Simulation summary

Calculations on the Ta_{Zr}-V_{O} complex in m-ZrO2 (charge -3, on the O site with 3 Zr at 2.05 to 2.16 Å, atom: Ta with 4 O at 2.03 to 2.17 Å and 2 Zr at 2.77 to 2.83 Å, part of the defect) with r2SCAN ΔSCF (remark: such values missed their lab check, which had only other elements; the frozen core may make Ta's shifts 10 to 20% too large) yield an initial-state contribution to the Ta 4f core-level shift relative to substitutional Ta on the Zr site in charge state +1 of -4.11 eV.